Simulation summary

1. calcium lanthanum platinum germanide (CaLa₂PtGe₂) in Pnma, No. 62, spin-unpolarized: DFT (r2SCAN) ΔHf -1.00 eV atom⁻¹
2. Cs2Zn8O9 in R-3m: r2SCAN+rVV10 ΔHf -1.51 eV atom⁻¹
3. zirconium telluride (ZrTe₃) in P2₁/m, No. 11: r2SCAN+rVV10 ΔHf -0.83 eV atom⁻¹
4. rock-salt RhH: DFT (r2SCAN) ΔHf 0.05 eV atom⁻¹
5. Cd₄Te₃S in Pmm2, No. 25: r2SCAN+rVV10 ΔHf -0.56 eV atom⁻¹
6. ThGeTe in P4/nmm, No. 129: DFT (r2SCAN) ΔHf -1.10 eV atom⁻¹
7. Tb₂HfAl₉ intermetallic in P4/mmm, No. 123: DFT (r2SCAN) ΔHf -0.44 eV atom⁻¹
8. Re₄AgLi₃O₈F₁₆ in Pmm2, No. 25: r2SCAN+rVV10 ΔHf -2.31 eV atom⁻¹
9. potassium barium vanadium oxide (KBa₂VO₅) in I4/mcm, No. 140: DFT (r2SCAN) ΔHf -2.79 eV atom⁻¹
10. Sc₃Ca₂CO₄ in I4/mmm, No. 139, spin-unpolarized: DFT (r2SCAN) ΔHf -2.76 eV atom⁻¹
11. La₂TbAl₆ intermetallic in C2/m, No. 12: DFT (r2SCAN) ΔHf -0.51 eV atom⁻¹
12. gadolinium zirconium phosphide (GdZrP) in I4/mmm, No. 139: DFT (r2SCAN) ΔHf -1.18 eV atom⁻¹